Simulation summary

trigonal magnesium rhodium zinc silicide MgRh2Zn3Si2 (space group P3m1) by DFT-r2SCAN -> lattice constant a 4.061 Å, lattice constant c 8.342 Å
orthorhombic Mn-Ga compound Mn5Ga6 (space group Immm), (0 0 1) facet, thickness t = 11.8 Å by DFT-HSE06 -> density of states within about 0.2 eV of the Fermi level 0.344 states/eV per atom, spin polarisation near the Fermi level -27.17 %, largest spin moment on one atom 4.252 μB
monoclinic Mo2ReS5Te (space group Cm) by r2SCAN+SOC -> density of states within about 0.4 eV of the Fermi level 0.319 states/eV per atom
D019 Ti3Sn (space group P63/mmc) by SevenNet-l3i5 (machine-learned potential) -> volume 18.0 Å³/atom
MnCo2Ga3 (space group P4/mmm) by DFT-r2SCAN -> net magnetic moment 0.44 μB/atom
NaLi2Rh3S6 (space group R-3) by rev-vdW-DF2 -> shear modulus (Hill average) 38.20 GPa, Young's modulus (Hill average) 97.71 GPa, Poisson's ratio (Hill average) 0.279, longitudinal speed of sound in a polycrystal 5.249 km/s, transverse speed of sound in a polycrystal 2.906 km/s, elastic Debye temperature 378.9 K
monoclinic MgHg2SeTe2 (space group Cm), (0 1 0) facet, thickness t = 9.0 Å by LAK (remark: doubtful: it includes the strain energy of another functional's geometry) -> surface energy 0.22 J/m2
monoclinic magnesium cadmium oxide Mg2CdO3 (space group C2/c) by DFT-PBEsol -> density 5.404 g/cm³, mean distance to the nearest neighbour 2.114 Å, lattice constant a 5.422 Å, lattice constant b 9.363 Å, lattice constant c 5.374 Å, β of the conventional cell 109.6 °
trigonal Co-Cu-Al compound CoCuAl4 (space group P3m1) by DFT-r2SCAN -> lattice constant a 2.773 Å, lattice constant c 12.42 Å
Ta3Mo (space group P4/nmm) by MACE-MPA-0 (machine-learned potential) -> formation energy -0.11 eV/atom
Sr2AgGa (space group P4/mmm), neutral Ag-on-Ga antisite, 32-atom cell by DFT-r2SCAN -> mean outward shift of the defect site's first shell of neighbours 0.013 Å, largest shift of a host atom 0.025 Å
trigonal SnGe14C (space group P3m1), neutral vacant Ge site (VGe) (site 11 of 14), supercell of 48 atoms by GFN1-xTB (tight binding) -> density of states within about 0.4 eV of the Fermi level 0.233 states/eV per atom